DFT results

crystal & symmetry & case & method & net magnetization [μB/atom] \\
\hline
ZrMnCuS4 & Imma, no. 74 & - & r²SCAN & 0.57 \\
C12H14MnN4O14 & P-1, no. 2 & under 1.5 GPa & HSE06 & 0.11 \\